{"compound": "Ba2Ti5ReO14", "space_group": "R-3m", "method": "r2SCAN+U, by a search for non-collinear orders", "net moment μ_net with unconstrained spin directions [μB per formula unit]": 0.00}
{"compound": "Cu2Co3O4", "space_group": "R-3m", "method": "r2SCAN+U", "magnetic moment [μ_B/atom]": 0.00}
{"compound": "trigonal Na2Ti3N4", "space_group": "P-3m1", "method": "r²SCAN", "formation enthalpy [eV atom⁻¹]": -1.39}
{"compound": "Mg3ScAlN4", "space_group": "P21/c", "method": "r²SCAN", "formation enthalpy [eV atom⁻¹]": -1.34}
{"compound": "Ba3Zn2Sc2P2O5", "space_group": "I4/mmm", "method": "r²SCAN", "formation enthalpy [eV atom⁻¹]": -2.55}
{"compound": "monoclinic MgScZrN3", "space_group": "C2/m", "system": "(1 3 1) slab", "method": "r²SCAN", "surface formation energy [J m-2]": 1.30}
{"compound": "B3 beryllium monosulfide", "method": "r²SCAN", "rigidity modulus [GPa]": 70, "Young's modulus (Y) [GPa]": 169}
{"compound": "monoclinic ZrVSbO7", "space_group": "Cc", "method": "r2SCAN+rVV10", "magnetic moment [μ_B/atom]": 0.00}
{"compound": "tetragonal Ru3Pt3Ga", "space_group": "P4mm", "method": "r²SCAN", "formation enthalpy [eV atom⁻¹]": -0.20}
{"compound": "Al3C", "space_group": "P21/c", "method": "r²SCAN", "formation enthalpy [eV atom⁻¹]": -0.07}
{"compound": "orthorhombic KLaRe2O6", "space_group": "Cmmm", "method": "HSE06", "magnetic moment [μ_B/atom]": 0.00}
{"compound": "monoclinic Al2Te5", "space_group": "C2/m", "method": "r2SCAN+rVV10", "formation enthalpy [eV atom⁻¹]": -0.38}